Simulation summary

According to DFT-PBEsol, Ta,N-codoped polar orthorhombic ZrO2 (Pca2₁) with Ta on 3.12% of cation sites and N on 1.56% of anion sites (fully relaxed, single Zr31TaO63N SQS) (remark: not checked against measurements) has a computed E_gap (counting any defect levels) of 3.5 eV.

At the HSE06 on r2SCAN+rVV10 geometries level, t-phase (P42/nmc) HfO2 with Y and Ti dopants on 6.25% and 3.12% of the cation sites and compensating vacancies on 1.56% of the O sublattice (fully relaxed, single Hf29Y2TiO63 SQS) (remark: not checked against measurements) shows a computed E_gap (counting any defect levels) of 5.4 eV.

According to HSE06 on r2SCAN+rVV10 geometries, polar orthorhombic (Pca21) ZrO2 with Yb on 6.25% of the cation sites and compensating vacancies on 1.56% of the O sites (stress-free, one quasi-random Zr30Yb2O63 cell, lowest unconstrained path found for polarization reversal in 32 formula units) (remark: 4f levels left out) has a computed E_gap (at the transition state) of 5.3 eV.

At the DFT-PBEsol level, Lu-substituted Al0.83Sc0.17N in the rocksalt structure (Lu cation-site fraction 12.5%) (fully relaxed, single Al34Sc8Lu6N48 SQS) (remark: the same calculation in HSE06 missed its lab check) shows a computed E_gap (counting any defect levels) of 1.1 eV.

According to r2SCAN+rVV10, a MoSe2 monolayer on a polar CuBiP2Se6 monolayer ((2×2)/(1×1) supercell, lattice mismatch taken up by the polar layer, its dipole and Cu side facing MoSe2) (remark: not checked against measurements) has a computed E_gap of 1.5 eV.

At the r2SCAN+rVV10 level, layered hexagonal (held flat) ZnO with Ca on 8.33% of the cation sites (stress-free, one quasi-random Zn44Ca4O48 cell) (remark: the same calculation in HSE06 missed its lab check) shows a computed E_gap (counting any defect levels) of 1.6 eV.

According to hybrid DFT (HSE06), tetragonal P42/nmc Hf0.5Zr0.5O2 co-doped with Nb on 12.5% of cation sites and N on 6.25% of anion sites (fully relaxed, single Hf14Zr14Nb4O60N4 SQS) (remark: not checked against measurements; the tetragonal cell is distorted, and is tetragonal only on average) has a computed E_gap (counting any defect levels) of 4.6 eV.

According to r2SCAN+rVV10, the 180° domain wall on (010) in polar orthorhombic (Pca21) ZrO2 (with the tetragonal pattern reversed and the polar layers in register, which is locally Pbca) (remark: not checked against measurements) has a computed E_gap (of a single domain, on the supercell's k-mesh) of 4.4 eV, a computed E_gap (with the walls, on the supercell's k-mesh) of 4.4 eV, a VBM energy measured from the VBM of a single domain of -0.01 eV and a ΔE_CBM (vs. single domain) of -0.06 eV.